AsGa5InP5 (P3m1) by PBEsol (remark: without LO-TO splitting) -> highest optical phonon frequency at Γ 380 cm-1
Br4CsH2Rb (I422) by evGW0@r²SCAN -> calculated bandgap energy 7.35 eV